Computed values

| crystal | space group | case | theory | result |
|---|---|---|---|---|
| Sc6Ni2Ge(111) surface | No. 71 | NSP calculation | r2SCAN | E_surf 1.45 J m⁻² |
| Ta2Te(001) surface | No. 129 | - | vdW-DF3-opt2 | work function 4.05 eV |